Compound	Space group	System	Theory	Remark	Result
MgO4Se	I-4	-	DFT (PBEsol)	-	lattice constant a 5.391 Å; lattice constant c 7.696 Å; density 2.484 g/cm³; mean distance to the nearest neighbour 1.700 Å; shortest distance between two atoms 1.649 Å
ErH3O3	P6_3/m	-	HISS	not the ground state	theoretical band gap 6.58 eV
AsAuC2Mn4	P-6m2	-	HSE06 hybrid DFT	-	density of states within about 0.4 eV of the Fermi level 0.353 states/eV per atom; spin polarisation near the Fermi level -16.06 %; largest spin moment on one atom 3.174 μB
Pd2Si2Sr	I4/mmm	(1 0 0) face, film thickness 6.4 Å	r2SCAN meta-GGA	-	work function 3.56 eV